1. NbFeSi (Pnma): DFT (PBEsol) E_form -0.69 eV atom⁻¹
2. trigonal strontium aluminum silicide SrAlSi2 (P-3m1): r2SCAN meta-GGA E_form -0.37 eV atom⁻¹
3. monoclinic N2S3O2·H2O (Cm): r²SCAN+D4 E_form -0.41 eV atom⁻¹
4. orthorhombic LaSeI (Pnma): DFT (PBE) E_form -1.78 eV atom⁻¹
5. ilmenite-type MnSnO3 (R-3): r2SCAN meta-GGA E_form -1.87 eV atom⁻¹
6. NaInSn3 (P2/m): r2SCAN meta-GGA E_form -0.12 eV atom⁻¹
7. monoclinic ZnLi2SiSe4 (P21/c): HSEsol E_form -0.95 eV atom⁻¹
8. NiSb2Si2O10 (P-1): r²SCAN+U E_form -2.12 eV atom⁻¹
9. orthorhombic magnesium copper arsenide MgCuAs (Pmm2): r2SCAN meta-GGA E_form -0.30 eV atom⁻¹
10. orthorhombic VMgSiO4 (Imma): r2SCAN meta-GGA E_form -2.81 eV atom⁻¹
11. monoclinic gadolinium titanium niobate (P21/c): r²SCAN+U E_form -3.43 eV atom⁻¹
12. triclinic rubidium cobalt iron oxide Rb3CoFe3O8 (P1): r²SCAN+U E_form -1.61 eV atom⁻¹